N/Ti-terminated TiN(100) with adsorbed Ti(NH₃)I₃; rev-vdW-DF2; max. N-H bond length (adsorbate): 1.04 Å